Computed values

When rhombohedral Ti2Si3C5 [R3m] (-0.8% uniaxial deformation along [1-100]) is calculated with PBEsol, the strain-induced change in total energy is 0.744 meV/atom and the stress along the uniaxial loading direction (positive for tension) is -2.566 GPa.

When hexagonal HfCo6Ge3Si3 [P-6m2] (+0.75% uniaxial deformation along [11-20]) is calculated with PBEsol, the cell length c is 7.619 angstrom, the mass per unit volume is 8.643 g/cm^3, the mean nearest-neighbour distance is 2.390 angstrom, the d_min(Co–first shell) is 2.351 angstrom, the longest Co bond length in the first coordination shell is 2.576 angstrom and the ⟨ε⊥⟩ is -0.159 %.